DFT (r2SCAN) gives MgIn2S4 (magnesium indium sulfide) (space group Pnma) an average Bader volume of Mg of 6.1 Å^3, an average Bader volume of In of 16.8 Å^3 and an average Bader volume of S of 29.5 Å^3.